compound	system	functional	remark	quadrupole coupling C_Q of ¹⁷O [MHz]
am-InGaZnO₄	O atom (bonded to 1 In, 1 Ga and 2 Zn; to 1 In, 1 Ga and 1 Zn without the defect; 3.44 Å from the defect) at an O vacancy (charge 0; the missing O was bonded to 3 In and 1 Zn; nearest metals Zn at 1.6 Å, In at 2.0 Å, In at 2.3 Å, In at 2.5 Å and Zn at 3.0 Å)	HSE06 on r²SCAN geometries	such values missed their lab check; a learned potential made the glass	3.30